DFT results

With DFT-r2SCAN, we obtain for InGaSbP (space group R3m) a G_VRH of 34.35 GPa, a VRH-averaged elastic modulus E of 86.58 GPa, an elastic tensor component C11 of 113.2 GPa, an elastic tensor component C12 of 37.46 GPa, an elastic tensor component C13 of 29.50 GPa and an elastic tensor component C33 of 122.5 GPa. With PET-OMat-S (machine-learned potential), we obtain for Si2TiV (space group Cmmm) a G_VRH of 59.07 GPa and a VRH-averaged elastic modulus E of 156.1 GPa. Calculations on Sc6AlInN8 (space group Pm) with PET-OMat-S+D3(BJ) (machine-learned potential) yield a G_VRH of 139.9 GPa, a VRH-averaged elastic modulus E of 342.1 GPa, a max. Γ phonon freq. (computed cell) of 683.8 cm^-1, an enthalpy of mixing ΔH_mix from the P21/m end members Sc3InN4 and Sc3AlN4 of 15.82 meV atom⁻¹, a Poisson's ratio (Hill) of 0.223 and a polycrystalline longitudinal sound velocity of 8.933 km s⁻¹. Calculations on LaTh3Zn2 (space group Fmm2) with PET-MAD-S 1.6 (machine-learned potential) yield a G_VRH of 18.97 GPa, a VRH-averaged elastic modulus E of 51.08 GPa, a max. Γ phonon freq. (computed cell) of 142.3 cm^-1, a Poisson's ratio (Hill) of 0.347, a polycrystalline longitudinal sound velocity of 2.869 km s⁻¹ and a speed of sound (shear waves, polycrystal) of 1.390 km s⁻¹. With DFT-PBE, we obtain for GaAlAsSb (space group R3m) (remark: doubtful) a G_VRH of 30.23 GPa, a VRH-averaged elastic modulus E of 76.05 GPa, an elastic tensor component C11 of 93.97 GPa, an elastic tensor component C12 of 33.52 GPa, an elastic tensor component C13 of 26.56 GPa and an elastic tensor component C33 of 109.8 GPa. Calculations on AlInP2 (space group P-4m2) with DFT-r2SCAN yield a G_VRH of 42.27 GPa, a VRH-averaged elastic modulus E of 107.8 GPa, an enthalpy of mixing ΔH_mix from the F-43m end members AlP and InP of 14.39 meV atom⁻¹, a Poisson's ratio (Hill) of 0.275, a polycrystalline longitudinal sound velocity of 6.069 km s⁻¹ and a speed of sound (shear waves, polycrystal) of 3.382 km s⁻¹. With PET-OMAD-S (machine-learned potential), we obtain for CuAu-ordered GaSb0.5As0.5 (space group P-4m2) a G_VRH of 32.73 GPa, a VRH-averaged elastic modulus E of 81.55 GPa and an enthalpy of mixing ΔH_mix from the F-43m end members GaSb and GaAs of 23.11 meV atom⁻¹. Calculations on Ir6Pt (space group R-3m) with PET-MAD-S 1.6 (machine-learned potential) yield a G_VRH of 161.2 GPa, a VRH-averaged elastic modulus E of 403.4 GPa, an elastic tensor component C11 of 507.6 GPa, an elastic tensor component C12 of 166.1 GPa, an elastic tensor component C13 of 142.9 GPa and an elastic tensor component C33 of 515.0 GPa. Calculations on CaO6SrTi2 (space group Fm-3m) with PET-OMat-S (machine-learned potential) yield a G_VRH of 104.7 GPa, a VRH-averaged elastic modulus E of 260.7 GPa, a Poisson's ratio (Hill) of 0.245, a polycrystalline longitudinal sound velocity of 8.377 km s⁻¹, a speed of sound (shear waves, polycrystal) of 4.870 km s⁻¹ and a θD from elastic constants of 702.4 K. Calculations on SnSi2Ge (space group Fmm2) with PET-OMAD-S (machine-learned potential) yield a G_VRH of 27.95 GPa, a VRH-averaged elastic modulus E of 72.81 GPa, an enthalpy of mixing ΔH_mix from the Fmm2 end members SnSi3 and SnGe3 of 3.957 meV atom⁻¹, a Poisson's ratio (Hill) of 0.302, a Vickers hardness predicted by an empirical model of 4.221 GPa and a polycrystalline longitudinal sound velocity of 4.925 km s⁻¹. With DFT-PBEsol, we obtain for GeMgN2 (space group R3m) a G_VRH of 69.98 GPa, a VRH-averaged elastic modulus E of 179.8 GPa, an elastic tensor component C11 of 261.2 GPa, an elastic tensor component C12 of 94.07 GPa and an elastic tensor component C13 of 59.96 GPa. Calculations on O8ScTa2Y (space group P2) with SevenNet-0 (machine-learned potential) yield a G_VRH of 53.91 GPa, a VRH-averaged elastic modulus E of 143.8 GPa, a max. Γ phonon freq. (computed cell) of 784.6 cm^-1, a Poisson's ratio (Hill) of 0.334, a polycrystalline longitudinal sound velocity of 5.621 km s⁻¹ and a speed of sound (shear waves, polycrystal) of 2.807 km s⁻¹.